Calculated properties

r2SCAN+rVV10 predicts that the reaction O-[C3H9Si]* + Ru(EtCp)2 → O-Ru(EtCp)* + [C3H9Si]EtCp (Ru(EtCp)2 = bis(ethylcyclopentadienyl)ruthenium) at a full inhibitor layer of (diethylamino)trimethylsilane (bound by SiMe3(NEt2) + H* → SiC3H9* + C4H11N; 2.8 per nm²) on a-SiO₂ (4.1 OH/nm²) (1.45 nm² cell) (remark: not checked against measurements; a structure isn't fully relaxed; from a constrained structure, not a true saddle; one patch of a glass that a learned potential made; the slab has a lower form) has a TS energy relative to separated reactants of 2.21 eV and an activation barrier relative to the adsorbed state of 2.83 eV.